Calculated properties

rock-salt LiCl (space group Fm-3m), +1% uniaxial strain along [111] / PET-MAD-S 1.6 (machine-learned potential) / total energy per atom referenced to zero strain: 0.334 meV per atom / σ (uniaxial, tension positive): 0.627 GPa
TiTaNbC₃ (space group Pm), +1.5% [001]/[100] shear strain / SevenNet-l3i5 (machine-learned potential) / total energy per atom referenced to zero strain: 1.704 meV per atom / shear stress component: 3.305 GPa
CoNi₃Si₂ (space group P2₁/m), (001) plane strained biaxially by +3.6%, remaining dimensions unchanged / DFT-PBEsol (remark: doubtful) / total energy per atom referenced to zero strain: 37.36 meV per atom
Ag₅Cl₃I₂ (space group Immm), biaxial ε∥ = +3%, (001) plane / DFT-PBEsol / total energy per atom referenced to zero strain: 6.538 meV per atom / mean in-plane stress (negative in compression): 1.543 GPa
NbP (niobium phosphide) (space group I4₁md), biaxial ε∥ = +2%, (001) plane / MS2 / total energy per atom referenced to zero strain: 14.31 meV per atom / mean in-plane stress (negative in compression): 7.489 GPa
monoclinic hafnium oxide, biaxial ε∥ = +1.5%, (100) plane / PET-OMat-S (machine-learned potential) / total energy per atom referenced to zero strain: 6.507 meV per atom / mean in-plane stress (negative in compression): 5.779 GPa
LiIrAu (space group Imma), [100] axis strained uniaxially by -2.4% / DFT-PBEsol (remark: doubtful) / total energy per atom referenced to zero strain: 8.672 meV per atom
WMoS₂Te₂ (space group P3m1), [11̄00] axis strained uniaxially by +0.8% / rev-vdW-DF2 / total energy per atom referenced to zero strain: 0.639 meV per atom / σ (uniaxial, tension positive): 1.277 GPa
TaMo₃S₈ (space group Imm2), [001] axis strained uniaxially by -1% / vdW-DF / total energy per atom referenced to zero strain: 1.065 meV per atom / σ (uniaxial, tension positive): -1.694 GPa
51R-silicon carbide (space group R3m), biaxial ε∥ = +1.5%, (0001) plane / MACE-MPA-0 (machine-learned potential) / total energy per atom referenced to zero strain: 8.358 meV per atom / mean in-plane stress (negative in compression): 8.259 GPa
Si₂GeC (space group P6₃mc), biaxial ε∥ = +4.5%, (0001) plane / r2SCAN+SOC (remark: doubtful: it includes the strain energy of another functional's geometry) / total energy per atom referenced to zero strain: 52.01 meV per atom
Al₂AsSb (space group P3m1), biaxial ε∥ = +1%, (0001) plane / DFT-PBEsol / total energy per atom referenced to zero strain: 2.060 meV per atom / mean in-plane stress (negative in compression): 1.287 GPa
ZrSi₅N₈ (space group Pm), biaxial ε∥ = -1.5%, (010) plane / GFN1-xTB (tight binding) / total energy per atom referenced to zero strain: 4.967 meV per atom / mean in-plane stress (negative in compression): -4.366 GPa
ZrTi7N4 (space group Amm2), -2% uniaxial strain along [001] / PET-MAD-S 1.6 (machine-learned potential) / total energy per atom referenced to zero strain: 5.904 meV per atom / σ (uniaxial, tension positive): -7.616 GPa
HfTiO₄ (hafnium titanate) (space group C2/m), (001) plane strained biaxially by +4.5%, remaining dimensions unchanged / SevenNet-l3i5 (machine-learned potential) / total energy per atom referenced to zero strain: 58.99 meV per atom / mean in-plane stress (negative in compression): 13.78 GPa
Al3P2As (space group Imm2), -2.25% uniaxial strain along [001] / DFT-PBEsol / total energy per atom referenced to zero strain: 2.583 meV per atom / σ (uniaxial, tension positive): -1.661 GPa
Sr₂MgReO₆ (space group Fm3̄m), +1.2% [001]/[110] shear strain / MACE-MPA-0 (machine-learned potential) / total energy per atom referenced to zero strain: 0.396 meV per atom / shear stress component: 0.827 GPa
In₃GaP₂As₂ (space group Cm), biaxial ε∥ = -1%, (001) plane / DFT-PBE / total energy per atom referenced to zero strain: 1.604 meV per atom / mean in-plane stress (negative in compression): -0.984 GPa
Ba₃SrTa₂O₉ (space group P3̄m1), biaxial ε∥ = +0.8%, (112̄0) plane / DFT-PBEsol / total energy per atom referenced to zero strain: 1.040 meV per atom / mean in-plane stress (negative in compression): 1.356 GPa
cubic double perovskite strontium magnesium tungstate, (001) plane strained biaxially by +3.6%, remaining dimensions unchanged / DFT-PBEsol / total energy per atom referenced to zero strain: 28.38 meV per atom / mean in-plane stress (negative in compression): 9.811 GPa
Pt3Ag (space group Cmmm), -1.5% uniaxial strain along [001], other dimensions held / EAM (force field) / total energy per atom referenced to zero strain: 4.200 meV per atom / σ (uniaxial, tension positive): -6.111 GPa
ZnSiN₂ (zinc silicon nitride) (space group P3m1), [0001] axis strained uniaxially by +0.5% / DFT-PBEsol / total energy per atom referenced to zero strain: 0.273 meV per atom / σ (uniaxial, tension positive): 1.806 GPa
Ge5Si7 (space group P3m1), -2% uniaxial strain along [1-100] / Tersoff (force field) / total energy per atom referenced to zero strain: 3.804 meV per atom / σ (uniaxial, tension positive): -2.870 GPa
Pb₂Sn₂S₃Se (space group Pm), +3% [010]/[100] shear strain / DFT-PBEsol / total energy per atom referenced to zero strain: 2.343 meV per atom / shear stress component: 0.976 GPa